Simulation summary

Within r2SCAN, perovskite-type LaRh3B is found to have a theoretical density of 9.86 g/cm^3, an energy above the convex hull of competing phases of -39 meV per atom, a cohesive energy of the solid of 6.02 eV per atom and a density of states at the Fermi energy of 0.57 per eV per atom.